hexagonal TiPdNiAl intermetallic [P-6m2] was studied in PBEsol, where its electronic DOS in a window of about ±0.2 eV centered on the Fermi energy equals 0.732 states/eV per atom.
triclinic RbAuS₂O₈ [P-1] was studied in MACE-MPA-0 (machine-learned potential), where its formation energy equals -1.4 eV atom⁻¹.
Within r2SCAN, tetragonal SrRuFeP₂ (strontium ruthenium iron phosphide) [I-4m2] is found to have a formation energy of -0.8 eV atom⁻¹.
tetragonal MnAg₃Se₄ (manganese silver selenide) [I-42m] (spins antiparallel between neighbouring (101) planes) was studied in EV93, where its maximum spin magnetic moment on a single atom equals 2.436 μ_B.
TiSnS2Se2 [P-3m1] was studied in rev-vdW-DF2, where its electronic DOS in a window of about ±0.2 eV centered on the Fermi energy equals 0.146 states/eV per atom.
Within PBEsol, orthorhombic Mn₂Al₃Ga₃ intermetallic [C222] (-1.2% isotropic strain within the (001) plane) is found to have an electronic DOS in a window of about ±0.2 eV centered on the Fermi energy of 0.383 states/eV per atom, a spin polarization around the Fermi energy of 30.39 %, a maximum spin magnetic moment on a single atom of 1.902 μ_B and a half-trace of the in-plane stress tensor (compression negative) of -3.125 GPa.
Within TM, TiTaNiAl5 [P4/mmm] is found to have an electronic DOS in a window of about ±0.2 eV centered on the Fermi energy of 0.670 states/eV per atom, a spin polarization around the Fermi energy of 27.60 % and a maximum spin magnetic moment on a single atom of 0.462 μ_B.
Within HSE06, Li3AsO4 [P-43n] is found to have a theoretical direct band gap of 6.031 eV and a median ħω of optical transitions of 12.54 eV.